First-principles data

At the rev-vdW-DF2//r2SCAN+rVV10 level, gold (111) surface, bare before adsorption, with 4.6 × 10¹⁴ Cl atoms/cm² adsorbed (in-plane supercell area: 0.87 nm2) (remark: r2SCAN+rVV10 missed its lab check on level shifts) shows a work function (WF) of 6.01 eV and a ΔWF vs. unmodified surface of 0.57 eV.
According to DFT-r2SCAN, a freestanding nanowire (growth direction [110], diameter 1.27 nm) of TaC in #225 (36-atom Ta₁₈C₁₈ repeat unit) (remark: this method missed its lab check on elements' work functions; magnetic here, unlike the bulk, perhaps spuriously) has a WF of 4.68 eV.
According to rev-vdW-DF2, Al(CH₃)/Rh(100) (periodic surface cell of 1.16 square nanometres) (remark: the surface itself rearranges; a forced packing, past saturation) has a Φ(θ = 13.8 nm⁻²) of 4.28 eV and a q_Bader per adsorbate (average, 13.8 nm⁻²) of 1.23 e.
At the PBEsol on rescaled r2SCAN geometries level, a free-standing 0.76 nm diameter [2-1-10] nanowire of Pt2Al3 in P-3m1 (12 atoms per repeat, as Al7Pt5) (remark: this method missed its lab check on elements' work functions) shows a WF of 4.41 eV.
At the r2SCAN+rVV10 level, molybdenum (211) surface, bare before adsorption, with 16.5 × 10¹⁴ Br atoms/cm² adsorbed (in-plane supercell area: 0.97 nm2) (remark: a rebuilt layer, which a real surface needn't reach; r2SCAN+rVV10's magnetism here may be an artefact; this method missed its lab check on level shifts) shows a work function (WF) of 5.59 eV and a ΔWF vs. unmodified surface of 1.40 eV.
According to RPBE on rescaled r2SCAN geometries, a freestanding nanowire (growth direction [001], diameter 1.23 nm) of TiSi₂ in #63 (30-atom Ti₁₀Si₂₀ repeat unit) (remark: this method missed its lab check on elements' work functions) has a WF of 3.82 eV.
According to DFT-r2SCAN, a substrate-free layer, 0.52 nm thick, parallel to the (0001) plane of Pd₂Al₃ in #164 (atomic layers: 5, termination: Al on Pd (both surfaces), as-cut outer layer spacing: 1.02 Å) (remark: this method missed its lab check on elements' work functions) has a WF of 4.50 eV.
At the RPBE//r2SCAN+rVV10 level, iridium (100) surface, bare before adsorption, with 0.9 × 10¹⁴ O atoms/cm² adsorbed (in-plane supercell area: 1.18 nm2) (remark: r2SCAN+rVV10 missed its lab check on level shifts) shows a work function (WF) of 5.47 eV and a ΔWF vs. unmodified surface of 0.07 eV.
At the PBEsol on rescaled r2SCAN geometries level, a substrate-free layer, 3.16 nm thick, parallel to the (010) plane of HfSi₂ in #63 (atomic layers: 21, termination: Si on Hf (both surfaces), as-cut outer layer spacing: 2.10 Å) (remark: this method missed its lab check on elements' work functions) shows a WF of 5.27 eV.
According to rev-vdW-DF2, an adlayer of Cp on Si-terminated Mo5Si3(110) (1.68 nm² cell) has a Φ(θ = 0.6 nm⁻²) of 4.70 eV, a q_Bader per adsorbate (average, 0.6 nm⁻²) of -1.35 e, a Φ(θ = 1.2 nm⁻²) of 4.54 eV, a q_Bader per adsorbate (average, 1.2 nm⁻²) of -1.37 e, a Φ(θ = 1.8 nm⁻²) of 4.39 eV and a q_Bader per adsorbate (average, 1.8 nm⁻²) of -1.38 e.
At the DFT-r2SCAN level, a freestanding nanowire (growth direction [21̄1̄0], diameter 0.59 nm) of TaSi₂ in #180 (9-atom Ta₃Si₆ repeat unit) (remark: this method missed its lab check on elements' work functions; partly reconstructed from the ideal cut) shows a WF of 4.39 eV.
At the rev-vdW-DF2 level, acac/NiAl(100) (Al-terminated) (1.0 nm² cell, acac: acetylacetonate) shows a Φ(θ = 4.0 nm⁻²) of 2.98 eV and a q_Bader per adsorbate (average, 4.0 nm⁻²) of -2.49 e.